DFT results

According to r2SCAN, TlAlF4 (I4/mcm) has a F 2p electron count per atom (filled states) of 5.7 and a F 2p-band center vs. VBM (occupied states) of -3.16 eV. At the r2SCAN level, BaMg (Imma) shows an absorptive part of the interband relative permittivity at 0.5 eV of 46, an absorptive part of the interband relative permittivity at 0.75 eV of 36, an absorptive part of the interband relative permittivity at 1 eV of 26, an absorptive part of the interband relative permittivity at 1.25 eV of 16, an absorptive part of the interband relative permittivity at 1.5 eV of 13 and an absorptive part of the interband relative permittivity at 2 eV of 11. At the r2SCAN level, RhNi3Y2As4 (P-4m2, no. 115) shows an average Y Bader charge of 1.77 e, an average Ni Bader charge of -0.19 e, an average Rh Bader charge of -0.60 e and an average As Bader charge of -0.59 e. At the r2SCAN level, GaIn2Ni7As2 (C2/m, no. 12) shows an unscreened intraband plasma energy of 3.34 eV, a minimum Drude plasma frequency over polarization directions of 2.69 eV, a lowest plasmon frequency of 15.08 eV, a quasi-static Q_LSPR (−ε_1/ε_2) at 633 nm of 0.48, a solar-weighted absorptance of an optically thick sample of 35 % and a VLT (10 nm film) of 24 %. According to r2SCAN+U+rVV10, MoC3OS2Cl7 (Pc, no. 7) has a mean Bader atomic volume of molybdenum of 12.4 Å3, a mean Bader atomic volume of carbon of 9.0 Å3, a mean Bader atomic volume of oxygen of 18.3 Å3, a mean Bader atomic volume of sulfur of 22.4 Å3 and a mean Bader atomic volume of chlorine of 29.4 Å3. At the r2SCAN+U level, MnH2Se2O8 (P2_1/c, no. 14) shows a G of 17.3 GPa, a modulus of elasticity of 42.8 GPa, a Poisson's ratio of 0.23, a crystal density of 3.39 g/cm^3, a bulk modulus of 25.1 GPa and a universal anisotropy index A^U of 0.57. According to r2SCAN, In2Au2Sr (P4/nmm, no. 129) has an enthalpy of formation of -0.6 eV per atom. At the r2SCAN level, Rh4YP2 (P4_2/mnm, no. 136) shows a volume-specific absorption cross-section σ_abs/V of a small sphere in H₂O (400–700 nm) of 17 μm²/μm³ and a volume-specific absorption cross-section σ_abs/V of a small sphere in H₂O (700–1350 nm) of 4.0 μm²/μm³. At the r2SCAN level, LuBa2O4 (I4/mmm, no. 139) shows a reflectivity (450 nm) of 4 %, a reflectivity (550 nm) of 30 %, a reflectivity (633 nm) of 31 % and a reflectivity (650 nm) of 30 %. At the r2SCAN level, RhNiNb (Amm2, no. 38) shows a V/N of 14 Å3/atom. At the r2SCAN level, AlInMg2 (Pmmm, no. 47) shows a spectral width of the indefinite-permittivity range of 0.00 eV and an average imaginary part of the interband relative permittivity (800–2500 nm) of 24. According to r2SCAN+rVV10, PaCr2Na3Te6 (C2/m, no. 12) has a mean Bader atomic volume of sodium of 10.0 Å3, a mean Bader atomic volume of chromium of 13.6 Å3, a mean Bader atomic volume of protactinium of 22.3 Å3 and a mean Bader atomic volume of tellurium of 43.0 Å3.